DFT results

Within r²SCAN, Cu2MgSnSe4 (I-42m) is found to have a density of 5.07 g/cm³, an energy above competing phases of 18 meV/atom and a cohesive energy of 3.47 eV/atom. As measured, Cu2MgSnSe4 (I-42m) has a density of 5.188 g/cm³ (tetragonal, directly measured density). TlAu(CN)$_{2}$ (R$\bar{3}$m) was studied in r²SCAN, where its density equals 5.42 g/cm³, its energy above competing phases equals 286 meV/atom and its cohesive energy equals 4.79 eV/atom. Within r²SCAN+rVV10, RbTlSe (P3m1) is found to have a density of 5.65 g/cm³ and a cohesive energy of 2.81 eV/atom. Within r²SCAN+rVV10, cubic KOsO$_{3}$ is found to have a density of 7.87 g/cm³, an energy above competing phases of 25 meV/atom and a cohesive energy of 5.10 eV/atom. Within GGA-PBE, TmRhTe (F$\bar{4}$3m) is found to have a density of 9.78 g/cm³, an energy above competing phases of -70 meV/atom and a states at Fermi level of 0.01 per eV per atom. Ti3SbH (P63/mmc) was studied in r²SCAN, where its density equals 6.17 g/cm³, its cohesive energy equals 4.24 eV/atom and its states at Fermi level equals 0.56 per eV per atom. MgAlGe (P4/nmm) was studied in GGA-PBE, where its density equals 3.55 g/cm³, its energy above competing phases equals 78 meV/atom, its cohesive energy equals 2.95 eV/atom and its states at Fermi level equals 0.37 per eV per atom. Within GGA-PBE, ZrOS (Pmmn) is found to have a density of 3.60 g/cm³, an energy above competing phases of 156 meV/atom and a cohesive energy of 6.48 eV/atom. Experiment gives ZrOS (phase not stated) a density of 4.87 g/cm³.